Ga2O3 (amorphous), Ga atom (bonded to 5 O at 1.92 to 2.05 Å), quenched structure 4, no defects by HSE06 on r2SCAN geometries (remark: such values missed their lab check; a learned potential made the glass; the sign means little, as η is near 1) -> ⁷¹Ga C_Q -20.1 MHz
the reaction MoOCl4* + Si(CH3)3* → MoOCl3* + SiCl(CH3)3* on Mo(110) by RPBE//rev-vdW-DF2 (remark: the barrier may be far too high, as the path may not begin at the reactant's lowest pose; only an estimate, as no saddle converged) -> activation barrier from reactants adsorbed at infinite separation 1.93 eV
a Ga dangling bond (backed by two As and one O) with added H near the interface of Al2O3 on cation-terminated In0.5Ga0.5As(001), 0.4 Å into the In0.5Ga0.5As from interface 1, the upper cation-terminated (001) face of In0.5Ga0.5As against Al2O3 by HISS (remark: one site in one model; shallow levels aren't counted; a lower structure may be missing) -> stable charge state for E_F from E_V to E_C in In0.5Ga0.5As 0.00 e
Cl-terminated Si(001)-(2×1) under −1.5% biaxial strain, reaction SiH4(g) + Cl* → H* + SiH3Cl(g) (exchange with a surface group; the two bonds swap partners) at a surface Si atom, cell cross-section 2.29 nm² parallel to the surface by HSE06-D3(BJ)//r2SCAN+rVV10 (remark: not checked against measurements; includes a rearrangement after desorption) -> energetic span δE, max(E_j − E_i) with state j after state i, desorption included 1.58 eV
α-cristobalite SiO2(101) with 4.9 Si-H per nm², etch step (*O)3SiH + HF(g) → (*O)3SiF + H2(g) (HF replacing H), 1.63 nm² cell by r2SCAN+rVV10 -> vacuum-aligned highest occupied level of the product slab, free of gaseous products -8.30 eV, vacuum-referenced energy of the slab's lowest unoccupied state after reaction and desorption of any volatile product -0.94 eV, outward surface dipole change per cell from before to after the step, with any gas-phase product removed -0.15 e Å
RuCp2 adsorbed on fluorinated anatase TiO2(101), with 5.2 terminal F and 5.2 bridging F per nm², molecularly adsorbed at 0.86 per nm² by RPBE-D3//r2SCAN+rVV10 (remark: not checked against measurements; the gap nearly closes, so it's sensitive to the cell and method) -> E_slab+ads − E_slab − E_ads,free -0.95 eV
gas-phase dissociative ionization e⁻ + Hf(OMe)4(AsH3) → Hf(OMe)4 + AsH3⁺ + 2 e⁻ by PBE0-D3(BJ)//ωB97X-D3(BJ) (remark: not checked against measurements) -> thermochemical threshold at 0 K 9.77 eV
IrCl(CO)* → IrCl* + CO* on Al/Ir-terminated IrAl(110) by optB88-vdW//rev-vdW-DF2 (remark: this method puts whole depositions too far uphill) -> reaction energy at infinite separation of the adsorbed species -0.02 eV